DFT results

compound	system	theory	remark	result
the reaction cyclo[CH(SiI)CHCHCHCH]* → (Cp)* + SiI* on Si-terminated tetragonal MoSi2(112)	-	harmonic transition-state theory on rev-vdW-DF2	this method missed its lab check on barriers	base-10 logarithm of the forward reaction rate constant in s⁻¹ at 200 °C 4.7; base-10 logarithm of the forward reaction rate constant in s⁻¹ at 300 °C 6.1; base-10 logarithm of the forward reaction rate constant in s⁻¹ at 400 °C 7.2
surface reaction AlH2F_ads → AlH2_ads + F_ads on IrAl(110), Al/Ir termination	-	harmonic transition-state theory on rev-vdW-DF2	this method missed its lab check on barriers; a bond is so stretched that an adsorbate may be little more than its pieces; the saddle has no imaginary mode on a rigid slab	base-10 logarithm of the forward reaction rate constant in s⁻¹ at 200 °C -3.7; base-10 logarithm of the forward reaction rate constant in s⁻¹ at 300 °C -0.9; base-10 logarithm of the forward reaction rate constant in s⁻¹ at 400 °C 1.1; log10 of the backward rate constant in site⁻¹ s⁻¹ at 300 °C and unit coverages 11.0
scission of SiF4* into SiF3* and F* on Si-terminated MnP-type RhSi(011) (cell axes ordered b < a < c)	-	harmonic transition-state theory on RPBE//rev-vdW-DF2	-	base-10 logarithm of the forward reaction rate constant in s⁻¹ at 200 °C 1.0; base-10 logarithm of the forward reaction rate constant in s⁻¹ at 300 °C 2.9; base-10 logarithm of the forward reaction rate constant in s⁻¹ at 400 °C 4.2; log10 of the backward rate constant in site⁻¹ s⁻¹ at 300 °C and unit coverages -2.6; base-10 logarithm of the reactive sticking coefficient at 300 °C -13.1
surface reaction CH2CHCH_ads → CH2CHC_ads + H_ads on single-crystal Ir(111)	-	harmonic transition-state theory on rev-vdW-DF2	this method missed its lab check on barriers	base-10 logarithm of the forward reaction rate constant in s⁻¹ at 200 °C 10.7; base-10 logarithm of the forward reaction rate constant in s⁻¹ at 300 °C 11.1; base-10 logarithm of the forward reaction rate constant in s⁻¹ at 400 °C 11.4; log10 of the backward rate constant in site⁻¹ s⁻¹ at 300 °C and unit coverages 8.5
H2* + Cl* → HCl* + H* over Rh(111) at an Cl precoverage of 4.0 per nm²	1.01 nm² cell	harmonic transition-state theory on rev-vdW-DF2	this method missed its lab check on clean surfaces' barriers; a stray imaginary mode, so a lower structure may lie near; DFT didn't follow the whole path	log₁₀(k1/s⁻¹), forward step, per site with θ = 1 for each adsorbed reactant, T = 200 °C 6.3; log₁₀(k1/s⁻¹), forward step, per site with θ = 1 for each adsorbed reactant, T = 300 °C 7.7; log₁₀(k1/s⁻¹), forward step, per site with θ = 1 for each adsorbed reactant, T = 400 °C 8.6
the reaction RuO3(OH)* → RuO4* + H* on Ru(10-11)	-	harmonic transition-state theory on optB88-vdW//rev-vdW-DF2	the same calculation in rev-vdW-DF2 missed its lab check on barriers; a bond is so stretched that an adsorbate may be little more than its pieces; the barrier may be far too high, as the path may not begin at the reactant's lowest pose	base-10 logarithm of the forward reaction rate constant in s⁻¹ at 200 °C 1.0; base-10 logarithm of the forward reaction rate constant in s⁻¹ at 300 °C 3.2; base-10 logarithm of the forward reaction rate constant in s⁻¹ at 400 °C 4.7
dissociation of adsorbed BF2 into adsorbed BF and F on B-precovered Mo(321) (23.4 B atoms per nm²)	1.11 nm² cell	harmonic transition-state theory on rev-vdW-DF2	this method missed its lab check on clean surfaces' barriers; the layer has a lower arrangement that the search missed; the barrier may be too high, as the path starts above the reactants' lowest state; the surface itself rearranges; the layer rearranges into a lower form than its reference	base-10 logarithm of the forward reaction rate constant in s⁻¹ at 200 °C 0.9; base-10 logarithm of the forward reaction rate constant in s⁻¹ at 300 °C 2.8; base-10 logarithm of the forward reaction rate constant in s⁻¹ at 400 °C 4.3
conversion of adsorbed AlCl3 and adsorbed NiCl2 into adsorbed AlCl4 and adsorbed NiCl on Al/Ni-terminated NiAl(110)	-	harmonic transition-state theory on rev-vdW-DF2	this method missed its lab check on barriers; only an estimate, as no saddle converged; further bonds break past the saddle	log₁₀(k1/s⁻¹), forward step, per site with θ = 1 for each adsorbed reactant, T = 200 °C 7.0; log₁₀(k1/s⁻¹), forward step, per site with θ = 1 for each adsorbed reactant, T = 300 °C 8.1; log₁₀(k1/s⁻¹), forward step, per site with θ = 1 for each adsorbed reactant, T = 400 °C 8.9; log10 of the backward rate constant in site⁻¹ s⁻¹ at 300 °C and unit coverages 13.1